Simulation summary

Task: estimate the r²SCAN+rVV10 result for HfSiO4 (110) with a TaN (10-10) (P-6m2) overlayer (remark: this method failed a lab check: work of separation).
Answer: work of separation W_sep 0.980 J m⁻²

Q: What does r²SCAN+rVV10 give for Fd-3m MgSc2S4(100) on I-42d CaGeN2(001)?
A: The work of separation W_sep is 2.49 J m⁻², the minimum atom–atom distance between film and substrate is 1.96 Å and the interface dipole potential is 2.74 eV.

Task: estimate the r²SCAN+rVV10 result for ZnO (0001)A with a Th3N4 (0001) overlayer.
Answer: work of separation W_sep 2.79 J m⁻², minimum atom–atom distance between film and substrate 2.02 Å and interface dipole potential 0.519 eV

Task: estimate the r²SCAN+rVV10 result for Cu2CdSiTe4 (110) with a Pb2ZrTiO6 (100) [perovskite (110)] overlayer.
Answer: work of separation W_sep 0.946 J m⁻², minimum atom–atom distance between film and substrate 1.63 Å and interface dipole potential -0.588 eV

Q: What does r²SCAN+rVV10 give for P3121 BaZnO2(01-12) on P-4m2 AlGaAs2(100) [zincblende (110)]?
A: The work of separation W_sep is 2.03 J m⁻², the minimum atom–atom distance between film and substrate is 1.77 Å and the interface dipole potential is -1.05 eV.

Q: What does r²SCAN+rVV10 give for Fm-3m Al(110) on P213 PdGa(110)?
A: The work of separation W_sep is 3.18 J m⁻², the minimum atom–atom distance between film and substrate is 2.43 Å and the work function difference (film minus the substrate) is -0.324 eV.

Q: What does r²SCAN+rVV10 give for C2/m Ni3Sn4(100) on I4/mcm Hf2Si(101), fit 2?
A: The work of separation W_sep is 3.17 J m⁻², the minimum atom–atom distance between film and substrate is 2.23 Å and the work function difference (film minus the substrate) is 0.900 eV.

Q: What does r²SCAN+rVV10 give for SrHCl (001) with a LaYO3 (100) overlayer?
A: The work of separation W_sep is 0.487 J m⁻², the minimum atom–atom distance between film and substrate is 2.33 Å and the interface dipole potential is -0.946 eV.